Formula  Space group  System  Method  Remark  Result
W adatom on a free-standing 1T-PtSe2 monolayer containing a single top-layer Se vacancy  -  -  HSE06+rVV10 on r²SCAN+rVV10 geometries  the same calculation in r2SCAN+rVV10 missed its lab check; a lower state that displaces an atom of the sheet isn't counted  binding energy (at its deepest site, against the free atom, positive if bound) 5.69 eV
gaseous ZnEt(NCO)  -  name: ethyl(isocyanato)zinc  ωB97X-D3(BJ)  -  zero-point energy 2.132 eV
free-standing (-101) slab of monoclinic (P21/c) Hf0.5Zr0.5O2 with 8 cation layers  -  Hf and Zr alternating plane by plane, 1 surface O swapped one-for-one for NH on each side of a cell of area 35 Å²  one-shot HSE06 on r²SCAN+rVV10 orbitals and geometries  not checked against measurements; sensitive to the arrangement of H  change in ionisation energy from the bare film (from the bulk band edge, mean of both faces) -0.36 eV
the reaction CH2CH* → CH2* + CH* on Si-terminated CoSi2(111)  -  -  optB88-vdW//rev-vdW-DF2  not checked against measurements  reaction energy (each species adsorbed separately) 0.96 eV
ZrO2 (Pca2₁) doped with Ge at 6.25% of the cation sublattice  -  (001) film, -3% biaxial strain, Zr30Ge2O64 SQS cell, homogeneous polarization switching via the tetragonal phase  DFT (LDA)  not checked against measurements  switching barrier 37.6 meV per formula unit; energy of the reversed state relative to the start, with the dopants left in place 9.7 meV per formula unit; spontaneous polarization (half the charge switched along c) 58.2 μC/cm²
gaseous Ga(Me-amd)  -  name: (N,N'-dimethylacetamidinato)gallium  ωB97M-V//ωB97X-D3(BJ)  -  change in the cation's energy on relaxing from the neutral's geometry -0.37 eV
InGaZnO4  P2/m  Au on Ga's site, Ga and Zn ordered in rows, charge +1, spin 1/2, about Cs symmetry, nucleus: O with 1 Ga at 1.85 Å, 1 Au at 1.99 Å and 1 Zn at 2.04 Å, 3.42 Å from the atom with the most spin, mean of 2 alike  PBEsol on HSE06 geometries  -  isotropic ¹⁷O hyperfine coupling a -2.36 MHz; axial ¹⁷O hyperfine coupling b (A∥ = a + 2b) -9.68 MHz; net spin on the atom (in its Voronoi cell) 0.057 electrons
attack by H2O2, with retention of its O–O bond, that ruptures the Ge–O bond of a Ge(OH)3-OGeH3 cluster representing GeO2 in aqueous medium  -  associative attack at 1 molar etchant, with 3 more water molecules included explicitly  r²SCAN-D4/SMD//B3LYP-D4  this method missed its lab check; the change with temperature is unreliable  log10 of the Eyring rate per bond in s⁻¹ (80 °C, 1 mol/L of etchant) 5.1
Cu2O(100) with 5.6 bridging OH per nm² (a model of copper's native oxide)  -  reaction Ru(cymene)(chd) → C16H21Ru* + H* (by C-H scission; Ru(cymene)(chd) = (1,3-cyclohexadiene)(p-cymene)ruthenium), 1.43 nm² cell, gas at 10 Pa  transition-state theory on rev-vdW-DF2//r²SCAN+rVV10  this method missed its lab check on sticking probabilities; a lower path may exist; crowded by its periodic images; with estimated vibrations  log10 of the rate constant of the reaction from the adsorbed state in s⁻¹ (250 °C) -2.8
the reaction SiCl3I* → SiCl3* + I* on Si-terminated Mo3Si(110)  -  -  harmonic transition-state theory on rev-vdW-DF2  this method missed its lab check on barriers; DFT didn't follow the whole path  log10 of the backward rate constant in s⁻¹ (300 °C, per site at unit coverages) -1.0; log10 of the reaction probability per collision from the gas (300 °C) -0.1
sinoite (Si2ON2)  -  Ce_Si center, μ_i = μ_i(pure element) for every species  r²SCAN with HSE06 band edges  not converged with the cell's size; not checked against measurements  formation energy with Fermi level in mid gap 2.07 eV; most stable charge with Fermi level in mid gap 0.00 e
bare TiN(100) slab  -  reaction [C4H7O]* + Hf(NMe2)4 → NMe2* + [C4H7O]Hf(NMe2)3* (Hf(NMe2)4 = tetrakis(dimethylamido)hafnium) at a full inhibitor layer of butanal (bound by butanal → C4H7O* + ½ H2; 5.6 per nm²), less one molecule per cell,, 1.78 nm² supercell  r²SCAN+rVV10  an unconfirmed saddle  reacting Hf-O distance at the transition state 3.06 Å; reacting N-Ti distance at the transition state 3.33 Å; reacting Hf-N distance at the transition state 2.16 Å
bare NiSi(010), in the setting Pnma, whose b is the shortest axis  -  C atom (bonded to H and 2 C, and to Ni of the surface; one of 2 alike) of intact adsorbed MgCp2, coverage 0.89 per nm²  PBEsol ΔSCF on r²SCAN+rVV10 geometries  not checked against measurements; the thin slab distorts; the surface is metastable, as it has a lower form; partly dissociated, with a bond stretched by over 18%; at best metastable, as a reacted form is lower  core-level C 1s binding-energy shift (relative to C bonded to H, 2 C and Mg in gaseous MgCp2, after adding the adsorbate-free surface's work function) -1.05 eV
Ru-doped stepped Mo(321) (one substitutional dopant in the top plane)  -  -  rev-vdW-DF2  -  height of Ru above the clean surface's top atoms -0.08 Å; displacement of Ru from the lattice site 0.09 Å; distance from Ru to the nearest Mo 2.50 Å; Bader charge of Ru -0.72 e; largest displacement of a host atom 0.05 Å
Hf0.5Zr0.5O2 in the tetragonal P42/nmc phase with 6.25% germanium substitution on the cation sublattice  -  in-plane lattice fixed to the polar phase's (001) plane at +1% biaxial strain, most stable orientation of this phase, one Hf15Zr15Ge2O64 special quasirandom structure  r²SCAN+rVV10  not checked against measurements; the tetragonal cell is distorted, and is tetragonal only on average  shortest edge of the pseudocubic cell 5.038 Å; middle edge of the pseudocubic cell 5.068 Å; longest edge of the pseudocubic cell 5.330 Å
a Ge vacancy near the interface of SiO2 on relaxed Si0.75Ge0.25(001)  -  7.9 Å into the Si0.75Ge0.25 from interface 1, at a site bonded to 1 Ge + 3 Si  HISS  one site in one model; the same calculation in HSE06 missed its lab check  transition level above valence band of Si0.75Ge0.25 (+1/0) 0.36 eV; transition level above valence band of Si0.75Ge0.25 (0/-1) 0.53 eV